Calculated properties

## HfO₂, phosphorus interstitial migration, polar orthorhombic, q=+5
DFT (r2SCAN) results
remark: this method missed its lab check
migration barrier along [0 0 1]: 1.44 eV

## Hf0.75Sn0.25O2 (P21/c), random alloy
hybrid DFT (HSE06) results
calculated band gap E_g: 5.01 eV

## zinc-blende BN, carbon–sulfur defect pair (C_N–S_N)
hybrid DFT (HSE06) results
E_bind (positive = bound) for E_F at the VBM: 0.18 eV
E_bind (positive = bound) for E_F at midgap: 0.92 eV
E_bind (positive = bound) for E_F at the CBM: 0.92 eV
E_bind (positive = bound) for neutral defects: 5.71 eV

## SiC (#186), tantalum interstitial migration, 4H, q=0, unpaired electrons: 1
hybrid DFT (HSE06) results
E_mig within the (0 0 1) plane: 1.96 eV